PBEsol+U run on Sr3ZnIrO6 in C2/c finished: frequency of the strongest IR mode = 573 cm⁻¹, band strength A of the most intense IR absorption = 933 km/mol, summed IR intensity ΣI_IR = 6904 km/mol, largest ωLO among the polar modes = 634 cm⁻¹
hybrid DFT (HSE06) run on Al1 Ba1 F7 Mn1 in C2/c, no. 15 finished: optical permittivity ε_opt = 2.23, optical index n = 1.49, Δn = 0.005, normal-incidence reflectivity from ε∞ = 0.039, electronic polarizability = 8.97 Å³ per formula unit
r2SCAN+U and HSE06 run on Fe1 Ga1 O4 Zn1 in Imma, no. 74 finished: largest ωLO among the polar modes = 665 cm⁻¹
hybrid DFT (HSE06) run on RbLiZn2O3 in P42/mnm finished: optical permittivity ε_opt = 3.33, optical index n = 1.82, Δn = 0.009, normal-incidence reflectivity from ε∞ = 0.085, electronic polarizability = 9.47 Å³ per formula unit